{"formula": "monoclinic HfO2", "case": "S–Ti complex (S_O–Ti_Hf), charge -2, spin 1, on the O site with 3 Hf at a mean 2.08 Å, about C1 symmetry, nucleus: Ti with 6 O at 2.16 to 2.31 Å and 1 S at 2.33 Å, part of the defect and with the most spin", "xc": "PBEsol on HSE06 geometries", "Voronoi atomic spin population ρ [electrons]": 1.336}
{"formula": "diamond cubic Si", "sg": "Fd-3m, No. 227", "case": "W on a lattice site, charge -1, spin 1/2, about D2d symmetry, nucleus: Si with 4 Si at 2.35 to 2.36 Å, 4.52 Å from the atom with the most spin, mean of 8 alike", "xc": "DD-PBE0 on HSE06 geometries", "Voronoi atomic spin population ρ [electrons]": 0.001}
{"formula": "4H-SiC", "case": "defect pair of a Mg-on-Si substitution and a vanadium-on-Si substitution, 4H polytype, charge -2, spin 1/2, on the quasi-cubic site of Si and the quasi-cubic site of Si, about C1 symmetry, nucleus: Si with 4 C at 1.85 to 1.89 Å, 3.1 Å from the atom with the most spin", "xc": "HSE06", "Voronoi atomic spin population ρ [electrons]": 0.007, "s contribution to the site's PAW-sphere spin magnetisation [electrons]": 0.003, "p-orbital spin population in the atom's PAW sphere [electrons]": 0.004}
{"formula": "cubic GaP", "case": "Hf-on-Ga substitution, charge -1, spin 1, about C3v symmetry, nucleus: P with 3 Ga at 2.34 Å and 1 Hf at 2.49 Å, 2.49 Å from the atom with the most spin", "xc": "r2SCAN on HSE06 geometries", "Voronoi atomic spin population ρ [electrons]": 0.055}
{"formula": "monoclinic ZrO2", "sg": "P2_1/c, No. 14", "case": "C–C complex (C_O–C_O), charge +1, spin 1/2, on the O site with 3 Zr at a mean 2.09 Å and the O site with 3 Zr at a mean 2.09 Å, about C1 symmetry, nucleus: Zr with 6 O at 2.06 to 2.22 Å and 1 C at 2.38 Å, 2.38 Å from the atom with the most spin", "xc": "DD-PBE0 on HSE06 geometries", "Voronoi atomic spin population ρ [electrons]": 0.055}
{"formula": "β-Ga2O3", "sg": "C2/m, No. 12", "case": "Fe–Mg complex (Fe_Ga–Mg_Ga), charge +1, spin 3/2, on the Ga site with 6 O at a mean 2.00 Å and the Ga site with 6 O at a mean 2.00 Å, about C1 symmetry, nucleus: Mg with 6 O at 1.97 to 2.20 Å, part of the defect, 3.08 Å from the atom with the most spin", "xc": "r2SCAN on HSE06 geometries", "remark": "the ground state is unsure", "Voronoi atomic spin population ρ [electrons]": 0.005}
{"formula": "ordered Hf0.5Zr0.5O2", "sg": "Pc, No. 7", "case": "Si–vacancy complex (Si_Hf–V_O), polar orthorhombic phase, Hf and Zr in alternate (001) planes, charge +1, spin 1/2, on the O site with 2 Hf and 2 Zr at a mean 2.19 Å, about C1 symmetry, nucleus: Si with 5 O at 1.72 to 1.87 Å, part of the defect, 3.79 Å from the atom with the most spin", "xc": "PBEsol on HSE06 geometries", "remark": "this charge is never the stable one", "Voronoi atomic spin population ρ [electrons]": 0.001}
{"formula": "zinc blende Si0.5Ge0.5", "case": "Cr-on-Si substitution, an ordered alloy, charge 0, spin 1, about Td symmetry, nucleus: Si with 4 Ge at 2.40 Å, 7.86 Å from the atom with the most spin, mean of 12 alike", "xc": "r2SCAN on HSE06 geometries", "remark": "may be spin-contaminated", "Voronoi atomic spin population ρ [electrons]": -0.009}
{"formula": "monoclinic Ga1 In1 O4 Zn1", "sg": "P2/m, No. 10", "case": "W–vacancy complex (W_In–V_In), Ga and Zn ordered in rows, charge -1, spin 1/2, on the In site with 6 O at a mean 2.19 Å and the In site with 6 O at a mean 2.19 Å, about C1 symmetry, nucleus: W with 6 O at 1.81 to 2.16 Å, part of the defect and with the most spin", "xc": "HSE06", "remark": "sensitive to the k-mesh", "Voronoi atomic spin population ρ [electrons]": 0.766, "s contribution to the site's PAW-sphere spin magnetisation [electrons]": 0.056, "p-orbital spin population in the atom's PAW sphere [electrons]": 0.002, "d-projected spin magnetization within the atom's PAW sphere [electrons]": 0.745, "f-electron spin density integrated over the atomic PAW sphere [electrons]": 0.001}
{"formula": "hafnon (HfSiO4)", "case": "Ni-on-Hf substitution, charge -1, spin 3/2, about Cs symmetry, nucleus: O with 1 Si at 1.63 Å, 1 Ni at 2.10 Å and 1 Hf at 2.21 Å, 2.1 Å from the atom with the most spin, mean of 2 alike", "xc": "r2SCAN on HSE06 geometries", "Voronoi atomic spin population ρ [electrons]": 0.100}
{"formula": "rutile SnO2", "case": "Ta–vacancy complex (Ta_Sn–V_Sn), charge -2, spin 1/2, about C1 symmetry, nucleus: Sn with 6 O at 2.05 to 2.08 Å, 3.98 Å from the atom with the most spin", "xc": "PBEsol on HSE06 geometries", "Voronoi atomic spin population ρ [electrons]": -0.001}
{"formula": "α-quartz SiO2", "sg": "P3221", "case": "N on O's site next to S on O's site, charge 0, spin 1/2, about C1 symmetry, nucleus: Si with 3 O at 1.61 to 1.62 Å and 1 N at 1.69 Å, 1.69 Å from the atom with the most spin", "xc": "PBEsol on HSE06 geometries", "Voronoi atomic spin population ρ [electrons]": 0.009}
{"formula": "anatase (TiO2)", "case": "Al–F complex (Al_Ti–F_O), charge +1, spin 1/2, about C1 symmetry, nucleus: F with 1 Al at 1.90 Å and 2 Ti at 2.12 to 2.29 Å, part of the defect, 2.6 Å from the atom with the most spin", "xc": "r2SCAN on HSE06 geometries", "remark": "a lower, rearranged state exists", "Voronoi atomic spin population ρ [electrons]": 0.012}
{"formula": "alpha-Al2O3", "sg": "R-3c", "case": "Pd on Al's site, charge -2, spin 1/2, about C1 symmetry, nucleus: O with 3 Al at 1.77 to 1.86 Å and 1 Pd at 2.10 Å, 2.1 Å from the atom with the most spin", "xc": "r2SCAN on HSE06 geometries", "Voronoi atomic spin population ρ [electrons]": 0.033}
{"formula": "cubic Y2O3", "sg": "Ia-3, No. 206", "case": "Ge–vacancy complex (Ge_Y–V_O), charge 0, spin 1/2, on the Y site with 6 O at a mean 2.28 Å, about C1 symmetry, nucleus: Y with 5 O at 2.17 to 2.31 Å, 3.71 Å from the atom with the most spin", "xc": "r2SCAN on HSE06 geometries", "remark": "this charge is never the stable one", "Voronoi atomic spin population ρ [electrons]": 0.090}
{"formula": "A-type La2O3", "case": "Sc-on-La substitution, charge +1, spin 1/2, about Cs symmetry, nucleus: Sc with 4 O at 1.99 to 2.02 Å, part of the defect, 3.15 Å from the atom with the most spin", "xc": "PBEsol on HSE06 geometries", "Voronoi atomic spin population ρ [electrons]": -0.008}